r2SCAN+D3(BJ)-ATM run on O8Si3W (Immm, No. 71) (remark: doubtful: the gap is so narrow that the bands may be inverted) finished: hole effective mass mh* harmonically averaged over directions = 1.379 m_0